Calculated properties

Within rSCAN, hexagonal As1 Ba1 Cu1 in P-6m2 is found to have an atomic volume of 25.1 Å^3/atom.
hexagonal ordered W0.25Mo0.75Se2 in P-6m2 (+1.5% [11-20] uniaxial strain) was studied in r²SCAN+D3(BJ) (remark: without LO-TO splitting), where its maximum zone-center phonon frequency (no LO-TO splitting) equals 355 1/cm.
Within HSE, SrMg2NSb in P4/mmm is found to have a theoretical band gap of 0.00 eV.
Within HSE, tetragonal Au1 Pt2 Zn3 in P4/mmm (pressure: 4.5 GPa) is found to have a theoretical band gap of 0.00 eV.
LaCo2In2B in P4/mmm was studied in HSE (remark: doubtful), where its formation energy per atom equals -0.21 eV/atom.
monoclinic Pd1 Pt3 S4 in C2/m was studied in GGA-PBEsol, where its average of the 6 shortest interatomic distances from the S site equals 2.554 Å.
Within r²SCAN, LaPt2Sn in R-3m (on the lattice of LaPt2Ga) is found to have a 300 K lattice-scattering resistivity in the basal plane of 15.79 micro-ohm cm, a phonon-limited electrical resistivity ρc at 300 K of 44.92 micro-ohm cm, a λe-ph of 0.600 and an electron MFP at 300 K of 6.127 nm.
sphalerite zinc selenide ((110) plane strained biaxially by +1%) was studied in PET-MAD-S 1.6 (machine-learned potential), where its lattice thermal conductivity at 300 K, averaged over x, y and z equals 20.70 W m-1 K-1 and its isotopically pure lattice thermal conductivity κ_pure at 300 K, averaged over x, y and z equals 22.16 W m-1 K-1. As measured, unstrained ZnSe (F-43m) has a thermal conductivity of 0.19 W/(cm K) (298 K).
Within SCAN+rVV10, monoclinic B2 Ba1 Cd1 O5 in C2 is found to have an atomic volume of 13.5 Å^3/atom.
tetragonal Ag1 Cu1 S4 Ti1 Zn1 in I-4 was studied in HSE, where its theoretical minimum direct band gap equals 2.022 eV and its reciprocal of the direction-averaged inverse hole effective mass equals 1.447 mₑ.
tetragonal Hf1 Si1 Zr1 in P4/nmm was studied in GGA-PBEsol, where its formation energy per atom equals -0.66 eV/atom.
monoclinic gallium antimonate (GaSbO4) in P2/c was studied in HSE06+BSE, where its BSE refractive index at 589 nm equals 2.057.